Q: What does SOGGA give for CoNi2CuPt in C2 (remark: doubtful: it includes the strain energy of another functional's geometry)?
A: The energy of mixing from CoNi2Cu2 and CoNi2Pt2 in the Imm2 structure is -12.41 meV/atom.